Q: What does PBEsol on r²SCAN geometries give for Nb substituted at the Ta position in non-crystalline Ta50Si20N30 (sample mean, one value per site) (remark: not checked against measurements; a learned potential made the glass; sites were chosen for an easy hop of the host's atom)?
A: The binding energy to a neighbouring Ta vacancy (positive if they attract) is -0.01 eV, the barrier to hop into a neighbouring Ta vacancy is 1.61 eV and the activation energy of the vacancy hop relative to Ta's own (barrier difference less binding) is -0.10 eV.

Q: What does PBEsol on r²SCAN geometries give for Hf substituted at the Ta position in non-crystalline Ta50C25N25 (sample mean, one value per site) (remark: not checked against measurements; a learned potential made the glass; sites were chosen for an easy hop of the host's atom)?
A: The binding energy to a neighbouring Ta vacancy (positive if they attract) is 0.23 eV, the barrier to hop into a neighbouring Ta vacancy is 0.73 eV and the activation energy of the vacancy hop relative to Ta's own (barrier difference less binding) is -0.82 eV.

Task: estimate the PBEsol on r²SCAN geometries result for Al substituted at the Ta position in non-crystalline Ta50C25N25 (sample mean, one value per site) (remark: not checked against measurements; a learned potential made the glass; only 1 site gave a value; sites were chosen for an easy hop of the host's atom).
Answer: binding energy to a neighbouring Ta vacancy (positive if they attract) 0.16 eV

Task: estimate the PBEsol on r²SCAN geometries result for P substituted at the Ta position in non-crystalline Ta75Si25 (sample mean, one value per site) (remark: not checked against measurements; a learned potential made the glass; only 2 sites gave a value; sites were chosen for an easy hop of the host's atom).
Answer: binding energy to a neighbouring Ta vacancy (positive if they attract) -0.16 eV, barrier to hop into a neighbouring Ta vacancy 0.86 eV and activation energy of the vacancy hop relative to Ta's own (barrier difference less binding) 0.63 eV